First-principles data

## hexagonal aluminium nitride (AlN) [P63mc], H substituting for N at a c-type threading screw dislocation (TSD), Burgers vector [0001], line along [0001], lowest core structure found, one defect per 10.0 Å of line
HSE06 on r²SCAN geometries results
remark: not checked against measurements
transition level above the bulk valence band (0/-1, in the bulk): 4.75 eV
transition level above the bulk valence band (-1/-2, in the bulk): 5.24 eV

## hexagonal gallium mononitride (GaN) [P63mc], Ga-site Co at an a-type TED, Burgers vector 1/3⟨11-20⟩, line along [0001], glide plane (1-100), core structure: 5/7 ring, one defect per 10.4 Å of line
r2SCAN results
remark: not checked against measurements; an electronic state is unsure
transition level above the bulk valence band (+1/0, at the core): 1.29 eV
transition level above the bulk valence band (+1/0, in the bulk): 0.14 eV
transition level above the bulk valence band (0/-1, in the bulk): 1.27 eV

## cubic carborundum (SiC) [F-43m], C interstitial at the Si-core 90° Shockley partial dislocation, Burgers vector 1/6⟨112⟩, line along ⟨110⟩, glide plane (111), core structure: glide set, with the double-period reconstruction, one defect per 12.3 Å of line
HSE06 on r²SCAN geometries results
remark: not checked against measurements
transition level above the bulk valence band (+1/0, in the bulk): 1.74 eV